Computed values

We ran rev-vdW-DF2 on the reaction Cu(Me-amd)* → Cu* + Me-amd* on Al-terminated θ-CuAl2(001) precovered with 2.2 Me-amd per nm² (1.83 nm² cell, Me-amd: N,N'-dimethylacetamidinate) (remark: the layer has a lower arrangement that the search missed; the saddle has no imaginary mode on a rigid slab; the surface itself rearranges) and found that its Cu-N distance in the transition state (breaking bond) is 2.50 Å and its zero-point correction to the forward barrier is 0.00 eV.